a pair of neutral Al and Kr atoms in vacuum (lowest of the calculated electronic states) was studied in scalar-relativistic r²SCAN, where its E(next) − E(lowest) for the electron configurations found at R = 3 Å equals 0.60 eV and its E(next) − E(lowest) for the electron configurations found at R = 3.25 Å equals 0.37 eV.
a pair of neutral Ne and Pd atoms in vacuum (lowest of the calculated electronic states) was studied in scalar-relativistic r²SCAN, where its E(next) − E(lowest) for the electron configurations found at R = 0.2 Å equals 0.57 eV, its E(next) − E(lowest) for the electron configurations found at R = 0.25 Å equals 0.26 eV, its E(next) − E(lowest) for the electron configurations found at R = 0.3 Å equals 0.40 eV, its E(next) − E(lowest) for the electron configurations found at R = 0.35 Å equals 0.64 eV, its E(next) − E(lowest) for the electron configurations found at R = 2 Å equals 0.90 eV and its E(next) − E(lowest) for the electron configurations found at R = 2.2 Å equals 0.83 eV.